Simulation summary

Task: estimate the Boltzmann equation in PET-MAD, on a structure that the potential relaxed and DFT didn't result for NaBaI2Br (space group Pnma) (temperature: 300).
Answer: relative coherence contribution to the lattice thermal conductivity at room temperature (BTE, machine-learned potential) 22.00 %, τ_4ph⁻¹/τ_tot⁻¹ for heat-carrying phonons at room temperature (machine-learned potential, Boltzmann equation) 12.0 %, cutoff MFP giving half of the total lattice thermal conductivity at room temperature by the BTE with a machine-learned force field 9.6 nm, κ_lat (a axis, 300 K, MLIP-BTE) 0.58 W/(m K), κ_L along b at room temperature (BTE, MLIP) 0.60 W/(m K) and MLIP-based BTE lattice thermal conductivity along c at room temperature 0.48 W/(m K)